Calculated properties

r2SCAN, for the best-conducting or the mean polarisation gives Na3AuB3H3 (Im-3) (remark: above a zero of ε1 at 0.34 eV that is too damped to count) a first plasmon energy Ep (best-conducting or mean polarisation) of 2.37 eV.